First-principles data

* Si in Fd-3m, interstitial Mo at the 90° Shockley partial, Burgers vector 1/6⟨112⟩, line along ⟨110⟩, glide plane (111), core structure: glide set, with the double-period reconstruction, one defect per 15.4 Å of line: DFT-r2SCAN (remark: this method missed its lab check) binding energy to the dislocation in charge state 0 (positive = attractive) 0.39 eV, binding energy to the dislocation in charge state +1 (positive = attractive) 0.40 eV